Calculated properties

compound	symmetry	system	method	slip vector length [Å]
SiC	P63mc	slip by 1/3[1-100] on (0001), 6H polytype, in the glide set, with 2×10²⁰ free holes per cm³	r²SCAN	1.777